Simulation summary

cadmium strontium oxide (CdSr2O3) [C2/m, monoclinic] / PBEsol+D3(BJ) (remark: doubtful: it includes the strain energy of another functional's geometry) / ΔE_f -2.5 eV/atom
Pt3Au2Ga2 intermetallic [R-3m, rhombohedral] / HISS / incompressibility 162 GPa
titanium molybdenum carbide (Ti2MoC2) [P-6m2, hexagonal] / hybrid DFT (HSE06) / average DOS within approximately ±0.2 eV of the Fermi level 0.299 states/eV per atom
hafnium palladium selenide (HfPd2Se6) [C2/m, monoclinic], +2% biaxial strain in the (010) plane / r²SCAN+rVV10 / calculated direct gap E_g,dir 0.630 eV
Mg6GeO8 [Fm-3m, cubic] / DFT (r2SCAN) / cell volume per atom 10 Å³ per atom
Y2AuPd3 intermetallic [P4mm, tetragonal] / HISS (remark: doubtful) / average DOS within approximately ±0.2 eV of the Fermi level 0.297 states/eV per atom
carbon dioxide (CO2) [Pbcn, orthorhombic], at 4 GPa / SevenNet-0+D3(BJ) (machine-learned potential) / wavenumber of the lowest-lying optical phonon at the Brillouin zone centre (negative if imaginary) 14.69 1/cm
Pt2Al intermetallic [Pnma, orthorhombic], +1% biaxial strain in the (100) plane / DFT (r2SCAN) / cell length a 5.361 angstrom / b lattice parameter 4.117 angstrom / unit-cell edge length c 8.021 angstrom / density ρ 15.65 g/cm³ / mean nearest-neighbour distance 2.548 angstrom / shortest bond length from Al to its first coordination sphere 2.546 angstrom